Computed values

## amorphous SiOCN (hydrogen content 11 at.%, cell composition Si40O40N18C10H14), reaction Si-O + HF → Si-F + H-O of one molecule with one Si-O bond, single representative site, bond length 1.66 Å, bond angle 120° at the leaving O, nearest neighbors 2 O, 1 N and 1 C for the attacked Si and 2 Si for the leaving O
r2SCAN+rVV10 results
remark: the glass is a bond-switching model
ZPVE contribution to the reactant-complex energy (w.r.t. the infinitely separated molecule and glass): 0.08 eV

## P2O5-SiO2 glass with an atomic ratio Si:P of 8:1 (model composition Si32P4O74), reaction P=O + HF → P(F)-OH of one molecule with one P=O bond, at one 1.45 Å bond picked for a low product, with the attacked P bonded to 4 O, and the double bond's O to 1 P
r2SCAN+rVV10 results
remark: the glass is a bond-switching model
ZPVE contribution to the reactant-complex energy (w.r.t. the infinitely separated molecule and glass): 0.08 eV
zero-point vibrational energy (ZPVE) correction to the saddle-point energy relative to the free molecule and the gas-free glass: 0.04 eV
ZPE-corrected minus uncorrected reaction energy (both measured from the free gas and the empty glass): 0.13 eV

## organosilicate glass (SiCOH) with CH2 as a quarter of its bridges (modelled as Si32C16O48H32), reaction Si-C + H2O → Si-OH + H-C of one molecule with one Si-C bond, at one 1.84 Å bond picked for a low transition state, with the attacked Si bonded to 2 O and 2 C, and the leaving C to 2 H and 2 Si at angles of 105°, 113° and 122° to the bond
r2SCAN+rVV10 results
remark: the glass is a bond-switching model
ZPVE contribution to the reactant-complex energy (w.r.t. the infinitely separated molecule and glass): 0.10 eV
zero-point vibrational energy (ZPVE) correction to the saddle-point energy relative to the free molecule and the gas-free glass: -0.01 eV
ZPE-corrected minus uncorrected reaction energy (both measured from the free gas and the empty glass): 0.14 eV

## vitreous Si2N2O, reaction Si-N + H2 → Si-H + H-N of one molecule with one Si-N bond, one bond chosen for a low-lying TS, d(Si–N) = 1.77 Å, ∠Si–N–Si = 120° and 132° from this bond, 4 N on the attacked Si, 3 Si on the leaving N
r2SCAN+rVV10 results
remark: a learned potential made the glass
ZPVE contribution to the reactant-complex energy (w.r.t. the infinitely separated molecule and glass): 0.13 eV
ZPE-corrected minus uncorrected reaction energy (both measured from the free gas and the empty glass): 0.30 eV

## Si27C18O45H54 model of porous organosilicate glass (SiCOH) with two methyls for every three silicon atoms, reaction Si-CH3 + HCl → Si-Cl + CH4 of one molecule with one Si-CH3 bond, for one representative 1.84 Å Si–C bond, attacked Si coordinated by 3 O and 1 C, leaving C by 3 H and 1 Si, at 111°, 111° and 112° to the breaking bond
r2SCAN+rVV10 results
remark: the glass is a bond-switching model
ZPVE contribution to the reactant-complex energy (w.r.t. the infinitely separated molecule and glass): 0.06 eV
zero-point vibrational energy (ZPVE) correction to the saddle-point energy relative to the free molecule and the gas-free glass: 0.06 eV
reaction zero-point correction ΔZPE (vs. free gas and empty glass, by-product outgassed): 0.08 eV

## SiOₓ (amorphous, x = 1.75, cell formula Si40O70), reaction Si-O + H2O → Si-OH + H-O of one molecule with one Si-O bond, at one 1.64 Å bond picked for a low transition state and for a low product, with the attacked Si bonded to 3 O and 1 Si, and the leaving O to 2 Si at an angle of 139° to the bond
r2SCAN+rVV10 results
remark: the glass is a bond-switching model
ZPVE contribution to the reactant-complex energy (w.r.t. the infinitely separated molecule and glass): 0.07 eV
zero-point vibrational energy (ZPVE) correction to the saddle-point energy relative to the free molecule and the gas-free glass: 0.01 eV
ZPE-corrected minus uncorrected reaction energy (both measured from the free gas and the empty glass): 0.10 eV

## amorphous SiC:H with a hydrogen content of 42 at.% (simulation cell Si40C44H60), reaction Si-H + NH3 → Si-NH2 + H2 of one molecule with one Si-H bond, at one 1.49 Å bond picked as typical, with the attacked Si bonded to 1 H, 2 C and 1 Si, and the leaving H to 1 Si
r2SCAN+rVV10 results
remark: the glass is a bond-switching model
ZPVE contribution to the reactant-complex energy (w.r.t. the infinitely separated molecule and glass): 0.06 eV
zero-point vibrational energy (ZPVE) correction to the saddle-point energy relative to the free molecule and the gas-free glass: -0.05 eV
reaction zero-point correction ΔZPE (vs. free gas and empty glass, by-product outgassed): -0.16 eV

## Si30B8O72 model of borosilicate glass with four B for every 15 Si, reaction B-O + HF → B-F + H-O of one molecule with one B-O bond, at a representative 1.36 Å B–O bond, attacked B coordinated by 3 O, leaving O by 1 B and 1 Si, B–O–Si angle 125°
r2SCAN+rVV10 results
remark: the glass is a bond-switching model
ZPVE contribution to the reactant-complex energy (w.r.t. the infinitely separated molecule and glass): 0.07 eV

## SiOₓ (amorphous, x = 1.5, cell formula Si44O66), reaction Si-Si + HF → Si-F + H-Si of one molecule with one Si-Si bond, one site selected for a low-lying transition state, d(Si–Si) = 2.42 Å, attacked Si with 2 O and 2 Si neighbors, leaving Si with 2 O and 2 Si, ∠ at the latter = 101°, 105° and 125° from this bond
r2SCAN+rVV10 results
remark: the glass is a bond-switching model
ZPVE contribution to the reactant-complex energy (w.r.t. the infinitely separated molecule and glass): 0.07 eV
ZPE-corrected minus uncorrected reaction energy (both measured from the free gas and the empty glass): 0.06 eV

## amorphous Si36N22C28H54 (SiCN:H, [H] = 39 at.%), reaction Si-C + H2S → Si-SH + H-C of one molecule with one Si-C bond, attack at the Si of one SiN2C2 unit, 1.92 Å bond picked for low saddle-point energy, leaving C attached to 1 H and 3 Si at 93°, 102° and 146° to this bond
r2SCAN+rVV10 results
remark: the glass is a bond-switching model
ZPVE contribution to the reactant-complex energy (w.r.t. the infinitely separated molecule and glass): 0.04 eV
ZPE-corrected minus uncorrected reaction energy (both measured from the free gas and the empty glass): 0.18 eV

## vitreous ZrO2, reaction Zr-O + H2O → Zr-OH + H-O of one molecule with one Zr-O bond, for one representative 2.05 Å Zr–O bond, attacked Zr coordinated by 6 O, leaving O by 3 Zr, at 99° and 125° to the breaking bond
r2SCAN+rVV10 results
remark: a learned potential made the glass; other bonds change too
ZPVE contribution to the reactant-complex energy (w.r.t. the infinitely separated molecule and glass): 0.10 eV

## vitreous SiO2, reaction Si-O + NH3 → Si-NH2 + H-O of one molecule with one Si-O bond, for cleavage of one 1.63 Å bond selected for a low transition-state energy, where the attacked Si has 4 O neighbors and the departing O has 2 Si neighbors, with an Si–O–Si angle of 143°
r2SCAN+rVV10 results
remark: a learned potential made the glass; other bonds change too
ZPVE contribution to the reactant-complex energy (w.r.t. the infinitely separated molecule and glass): 0.14 eV

## amorphous SiO2 with one OH group to six Si (modelled as Si36O75H6), reaction Si-O + HF → Si-F + H-O of one molecule with one Si-O bond, at one 1.61 Å bond picked as typical, with the attacked Si bonded to 4 O, and the leaving O to 2 Si at an angle of 156° to the bond
r2SCAN+rVV10 results
remark: the glass is a bond-switching model
ZPVE contribution to the reactant-complex energy (w.r.t. the infinitely separated molecule and glass): 0.08 eV

## vitreous CaMgSi2O6, reaction Ca-O + H2O → Ca-OH + H-O of one molecule with one Ca-O bond, at one 2.45 Å bond picked for a low transition state and for a low product, with the attacked Ca bonded to 5 O, and the leaving O to 1 Si, 1 Mg and 1 Ca at angles of 98° and 137° to the bond
r2SCAN+rVV10 results
remark: a learned potential made the glass; other bonds change too
ZPVE contribution to the reactant-complex energy (w.r.t. the infinitely separated molecule and glass): 0.09 eV
ZPE-corrected minus uncorrected reaction energy (both measured from the free gas and the empty glass): 0.13 eV

## vitreous TiO2, reaction Ti-O + NH3 → Ti-NH2 + H-O of one molecule with one Ti-O bond, for one representative 1.92 Å Ti–O bond, attacked Ti coordinated by 6 O, leaving O by 3 Ti, at 97° and 155° to the breaking bond
r2SCAN+rVV10 results
remark: a learned potential made the glass; other bonds change too
ZPVE contribution to the reactant-complex energy (w.r.t. the infinitely separated molecule and glass): 0.19 eV

## amorphous Si36F8O68 representing fluorosilicate glass (SiOF) with 7 at.% F, reaction Si-O + HCl → Si-Cl + H-O of one molecule with one Si-O bond, for cleavage of one 1.63 Å bond selected for a low transition-state energy, where the attacked Si has 4 O neighbors and the departing O has 2 Si neighbors, with an Si–O–Si angle of 132°
r2SCAN+rVV10 results
remark: the glass is a bond-switching model
ZPVE contribution to the reactant-complex energy (w.r.t. the infinitely separated molecule and glass): 0.03 eV
ZPE-corrected minus uncorrected reaction energy (both measured from the free gas and the empty glass): 0.14 eV